First-principles data

formula, case, functional, remark, minimum interatomic distance between O of the adsorbed molecule and Al of the substrate surface [Å], minimum interatomic distance between H of the adsorbed molecule and O of the substrate surface [Å], maximum O-H bond elongation upon adsorption [%], Bader charge of the adsorbate [e]
a-Al₂O₃ slab with 7.2 surface OH per nm², "benzoic acid adsorbed, 1.11 nm² periodic slab model", r2SCAN+rVV10, includes a surface proton's move; one patch of a glass that a learned potential made; the slab has a lower form, 1.89, 1.37, 14, -0.08